Computed values

1. gas-phase reaction WF6 + SiH(OSiH3)3 → WHF5 + SiF(OSiH3)3, second reactant: a molecular model of a hydride; surface modeled: silica: ωB97X-D3(BJ) W-H distance (new bond in the first product) 1.71 Å, W-H Mayer bond order (new bond in the first product) 0.95, Hirshfeld charge on the W in the first product 0.91 e, Si-F distance (new bond in the second product) 1.58 Å, Si-F Mayer bond order (new bond in the second product) 1.22, Hirshfeld charge on the Si at the reaction site in the second product 0.63 e